formula & symmetry & system & functional & electronic DOS in a window of about ±0.4 eV centered on the Fermi energy [states/eV per atom] & maximum local spin moment [μB] \\
\hline
rhombohedral Hg1 Mn1 Te2 & R-3m & noncollinear tetrahedral spin configuration & DFT (LDA) & 0.624 & 2.819 \\